Calculated properties

conversion of [Ge(OH)4] to [Ge(C6H5O3)(OH)3(H2O)] by uptake of one C6H6O3 molecule in water, ligand, in any protonation state: maltolate by LC-ωPBE-D3(BJ)/SMD//B3LYP-D4 with no outer waters (remark: not checked against measurements, and ωB97M-V/SMD's mean absolute error on binding constants is 9.3 log units) → log10(K_eq) at T = 25 °C -2.9
hydroxylated (101) face of α-cristobalite SiO2 with 4.9 OH nm⁻² present as single silanols, band of the Si-O stretch of O bonded to Ru and Si (one mode per cell) at the reacting site after the step O-Ru(C5H5)* + H2O + H2O → O-Ru(OH)* + CpH + H2O (earlier: RuCp2 binds at O-H and loses Cp as CpH), cell covering 1.6 square nanometres by r2SCAN+rVV10 (remark: the product may have lower forms) → mean length of the bonds involved in the stretch 1.594 angstrom, Cartesian IFC between the bonded atoms in the bond direction 29.5 eV/Å², proportion of the band due to the named motion 79 %
parallel bilayer of CdI2-type ZnCl2 on GaS with its upper layer shifted 5/6 of the cell's long diagonal from AbbA AbC stacking, notation read upward, anions as capital letters, coherently strained to a shared lattice, AbbA-BcA at 1/3 by r2SCAN+rVV10 (remark: not checked against measurements) → stacking energy relative to AbbA BcA 33.62 meV per unit cell, interlayer separation measured between the facing planes of atoms 3.485 angstrom, electrostatic potential step Δφ across the slab (vacuum above minus below) 44.2 mV
nickel monosilicide (NiSi) in Pnma, phosphorus interstitial (P_i), P pushes one Si aside and takes its lattice position, P2 atmosphere at 1 bar, barring compound formation by PBEsol on rescaled r2SCAN geometries (remark: not checked against measurements; the lowest interstitial has a host atom off its site, which may take a high barrier to reach; in the undisturbed crystal it would dissolve less, bind to vacancies much more strongly and perhaps move faster) → base-10 logarithm of the solid solubility of phosphorus at 100 °C in atoms per matrix atom -24.8, base-10 logarithm of the solid solubility of phosphorus at 400 °C in atoms per matrix atom -15.7, base-10 logarithm of the solid solubility of phosphorus at 800 °C in atoms per matrix atom -11.5
hafnium monocarbide (HfC) in Fm-3m, antimony interstitial (Sb_i) by optB86b-vdW on r2SCAN geometries (remark: not checked against measurements; it pushes an atom of C off its site) → solution energy of Sb relative to bulk Sb 9.64 eV
reaction Ta((CH3)3CN)(N(CH3)2)3(NH3)* → Ta((CH3)3CN)(N(CH3)2)3* + NH3* on N-terminated ε-TaN(10-11) by harmonic transition-state theory on r2SCAN+rVV10//rev-vdW-DF2 (remark: the same calculation in rev-vdW-DF2 missed its lab check on barriers; a pose with a barely broken bond is lower) → log10 k_f(200 °C) in s⁻¹ 10.2, log10 k_f(300 °C) in s⁻¹ 10.8, log10 k_f(400 °C) in s⁻¹ 11.2
bare tetragonal SrTiO3(001), TiO2-ended, ordered monolayer of the sulfonic acid C12H26O3S (R-SO3H → RSO3* + H*, R = dodecyl, H* on a surface anion) by optB88-vdW on rev-vdW-DF2 geometries (remark: this kind of calculation missed its lab check) → energetically most favorable coverage on a per-molecule basis (out of 2.2, 3.3 and 4.95) 3.30 molecules/nm²
amorphous gallium zinc oxide with an atomic Ga:Zn ratio of 1:2, O atom (bonded to 1 Ga and 3 Zn; 2.90 Å from the defect) at interstitial H (charge -1; as H on metal; nearest metals Ga at 1.6 Å, Zn at 1.7 Å, Zn at 2.8 Å, Ga at 3.1 Å and Zn at 3.4 Å) by DFT (r2SCAN) (remark: such values missed their lab check; a learned potential made the glass; usually not the lowest form at this charge; includes a lasting rearrangement of the glass) → electric quadrupole coupling constant C_Q of the O-17 nucleus -2.40 MHz, electric field gradient asymmetry parameter 0.28